CdZn<sub>2</sub>STe<sub>2</sub> (I-4m2, tetragonal) by DFT-PBEsol => Debye temperature from elastic constants 216.2 K
ordered Al<sub>0.25</sub>Sc<sub>0.25</sub>In<sub>0.5</sub>N (Cmmm, orthorhombic) by DFT-PBEsol => Debye temperature from elastic constants 621.2 K
rubidium gold chloride Rb<sub>2</sub>AuCl (R3m, rhombohedral) by DFT-PBEsol => Debye temperature from elastic constants 112.6 K
scandium indium selenide ScInSe<sub>2</sub> (P6<sub>3</sub>/mmc, hexagonal) by DFT-HSE06 => Debye temperature from elastic constants 253.9 K
BaMg2O3 (Immm) by DFT-PBEsol => Debye temperature from elastic constants 515.8 K
ordered In<sub>0.2</sub>Ga<sub>0.2</sub>Al<sub>0.6</sub>As (Imm2, orthorhombic) by PET-OMAD-S (machine-learned potential) => Debye temperature from elastic constants 312.0 K
Ti-Nb compound TiNb<sub>5</sub> (Cmmm, orthorhombic) by DFT-PBEsol => Debye temperature from elastic constants 257.7 K
ordered LiGe<sub>2</sub>Sb<sub>2.5</sub>As<sub>0.5</sub> (Cm, monoclinic) by DFT-PBEsol => Debye temperature from elastic constants 193.2 K
ordered AuTe₀.₅Se₀.₅ (Cmc2₁) by PET-MAD-S 1.6 (machine-learned potential) => Debye temperature from elastic constants 98.12 K
KYIn2Br6 (R3) by DFT-HSE06 => Debye temperature from elastic constants 94.58 K
Sc<sub>2</sub>SbS (P-6m2, hexagonal) by DFT (LDA) => Debye temperature from elastic constants 393.2 K
HgAlTeI (P3m1, trigonal) by DFT-PBEsol (remark: doubtful: it relaxed to a cell whose proportions differ from the given one's by over 8%) => Debye temperature from elastic constants 126.2 K
Ti-W compound Ti<sub>3</sub>W<sub>5</sub> (Cmmm, orthorhombic) by DFT-PBEsol => Debye temperature from elastic constants 293.4 K
tungsten titanium vanadium carbide WTiV<sub>2</sub>C<sub>4</sub> (Pmm2, orthorhombic) by DFT-PBEsol => Debye temperature from elastic constants 569.6 K
Rh-Sn compound Rh<sub>3</sub>Sn (Pm-3m, cubic) by MACE-MPA-0 (machine-learned potential) => Debye temperature from elastic constants 349.6 K
ordered Sn<sub>0.9</sub>Si<sub>0.1</sub> (R3m, rhombohedral) by DFT (LDA) => Debye temperature from elastic constants 235.5 K